mBEEF run on Zr2TaRu6In3 [Cmmm] (remark: doubtful: it includes the strain energy of another functional's geometry) finished: E_form = -0.4 eV per atom
SevenNet-l3i5 (machine-learned potential) run on La6Zn4AlSi [I4/mmm] finished: E_form = -0.4 eV per atom
r2SCAN run on KCd2GaSe4 [I-4] finished: E_form = -0.8 eV per atom
HSE06 run on Zr4GaN3 [Pm-3m] finished: E_form = -1.0 eV per atom
OFR2 run on Ni3Si [Pm-3m] finished: E_form = -0.5 eV per atom; vs measured: formation enthalpy -149 kJ/mol (298 K)
r2SCAN-L run on BaAuIn3 [I4mm] finished: E_form = -0.6 eV per atom
r2SCAN+SOC run on Al4B2As3Sb3 [P3m1] finished: E_form = 0.1 eV per atom
r2SCAN run on K2CdSiS4 [C2] finished: E_form = -1.2 eV per atom
HSE06+D3(BJ) run on ScBi3Se4Cl4 [Cm] finished: E_form = -1.1 eV per atom
BLYP run on ScMoN3 [Ama2] (remark: doubtful: it includes the strain energy of another functional's geometry) finished: E_form = -1.1 eV per atom
r2SCAN+D4 run on NaBiS2 [R-3m] finished: E_form = -0.7 eV per atom
MS2 run on InAlGa2O6 [Cm] (remark: doubtful: it includes the strain energy of another functional's geometry) finished: E_form = -2.2 eV per atom
r2SCAN+D4 run on Cu3AgIn [Cm] finished: E_form = 0.1 eV per atom
rVV10 run on Sr2SCl2 [P-3m1] (remark: doubtful: it relaxed to a cell whose proportions differ from the given one's by over 8%) finished: E_form = -2.6 eV per atom
LDA run on BeCdGeS2O2 [C2] finished: E_form = -1.4 eV per atom
r2SCAN run on RuCuAl2 [Fm-3m] finished: E_form = -0.5 eV per atom
vdW-DF3-opt1 run on NaRb2TlBr6 [R-3] finished: E_form = -1.5 eV per atom
rMS-RPBEl run on YZrP2 [R-3m] finished: E_form = -1.5 eV per atom
r2SCAN run on ZnCd3SeS2Te [Cm] finished: E_form = -0.7 eV per atom
r2SCAN+rVV10 run on MgCaO2 [Pmmn] (remark: doubtful: it includes the strain energy of another functional's geometry) finished: E_form = -3.1 eV per atom
PBEsol run on Ti2AuH2 [I4/mmm] finished: E_form = -0.5 eV per atom
HSE06 run on Cs4AuLiAs2 [C2/m] (remark: doubtful: it includes the strain energy of another functional's geometry) finished: E_form = -0.5 eV per atom
SevenNet-0 (machine-learned potential) run on V3NbN4 [Pmm2] finished: E_form = -1.0 eV per atom
r2SCAN run on Hf2ZrTi6CN2 [Cm] finished: E_form = -0.9 eV per atom